Computed values

Within LDA, ScCuSeS (space group Cm, No. 8) is found to have a hole effective mass (harmonic mean over directions) of 0.386 m_0.
NaLiMnI2Br2 (space group C2, No. 5) was studied in LDA, where its hole effective mass (harmonic mean over directions) equals 2.605 m_0 and its largest atomic spin magnetic moment equals 4.187 μB.
Within PBEsol, K4NiPdTe4 (space group C2/m, No. 12) (remark: doubtful) is found to have a hole effective mass (harmonic mean over directions) of 0.470 m_0.
A sheet of BeTlSbCl6 (space group P3) (2 layers) was studied in r2SCAN+rVV10, where its hole effective mass (harmonic mean over directions) equals 4.405 m_0.
Cu4Mg2TiSnS2Te6 (space group Cm, No. 8) was studied in r2SCAN, where its hole effective mass (harmonic mean over directions) equals 0.377 m_0 and its formation energy referenced to the Cm phases of Cu2MgSnSTe3 and Cu2MgTiSTe3 equals 2.057 meV per atom.
Within r2SCAN, ordered KI0.75Cl0.25 (space group Pm-3m, No. 221) is found to have a hole effective mass (harmonic mean over directions) of 1.157 m_0, a G_Hill of 7.15 GPa, an E_Hill of 18.18 GPa, a formation energy referenced to the Fm-3m phases of KCl and KI of 36.74 meV per atom, an isotropic Poisson ratio (VRH) of 0.271 and a polycrystalline P-wave velocity of 2.831 km/s.
TiSiO4 (space group I4_1md, No. 109) was studied in SCAN, where its hole effective mass (harmonic mean over directions) equals 1.543 m_0.
Within PBEsol, ordered BaAl1.5Ga0.5Se4 (space group Pm, No. 6) is found to have a hole effective mass (harmonic mean over directions) of 0.803 m_0, a G_Hill of 17.11 GPa, an E_Hill of 43.29 GPa, a highest Γ-point phonon frequency of the simulation cell of 421.0 1/cm, a formation energy referenced to the Cccm phases of BaGa2Se4 and BaAl2Se4 of 0.636 meV per atom and an isotropic Poisson ratio (VRH) of 0.265.
Ga3Al2P4Sb (space group Imm2) was studied in HISS (remark: doubtful), where its hole effective mass (harmonic mean over directions) equals 0.378 m_0.
CdAl4As2P2S (space group Pm, No. 6) was studied in r2SCAN, where its hole effective mass (harmonic mean over directions) equals 0.382 m_0, its median energy of optical transitions equals 5.196 eV and its formation energy referenced to the R3m phases of CdAl4P4S and CdAl4As4S equals 4.568 meV per atom.
Ba3LaRuZnO8 (space group Amm2, No. 38) was studied in r2SCAN (remark: doubtful), where its hole effective mass (harmonic mean over directions) equals 4.211 m_0.
K3InF4 (space group R3m, No. 160) was studied in r2SCAN, where its hole effective mass (harmonic mean over directions) equals 1.056 m_0, its elastic tensor component C11 equals 39.87 GPa, its elastic tensor component C12 equals 28.77 GPa, its elastic tensor component C13 equals 19.72 GPa, its elastic tensor component C33 equals 45.42 GPa and its elastic tensor component C44 equals 7.49 GPa.
Zr4S3OH4Br4 (space group R3m, No. 160) was studied in rMS-RPBEl, where its hole effective mass (harmonic mean over directions) equals 1.218 m_0.
Within r2SCAN, BeTlCl3 (space group C2/m, No. 12) is found to have a hole effective mass (harmonic mean over directions) of 1.695 m_0.
Within PBEsol, Ag2CdSiTe4 (space group I-42m, No. 121) (remark: doubtful: the gap is so narrow that the bands may be inverted) is found to have a hole effective mass (harmonic mean over directions) of 0.090 m_0.
Within PBEsol, ordered BeSn0.5Ge0.5P2 (space group I-4, No. 82) is found to have a hole effective mass (harmonic mean over directions) of 0.238 m_0, a G_Hill of 56.68 GPa, an E_Hill of 138.7 GPa, an elastic tensor component C11 of 138.6 GPa and an elastic tensor component C12 of 56.72 GPa.